Simulation summary

orthorhombic intermetallic Y6NiRu [Pmc2_1] was studied in DFT (r2SCAN), where its formation enthalpy equals -0.23 eV atom⁻¹.